Calculated properties

1. monoclinic CrTe5 (space group P2/m, #10), orbitals: Cr Te: r2SCAN+rVV10 share of Cr s in the states at a free layer's Fermi level 0.00 %, share of Cr d in the states at a free layer's Fermi level 10 %, share of Te s in the states at a free layer's Fermi level 6 %, share of Te p in the states at a free layer's Fermi level 82 %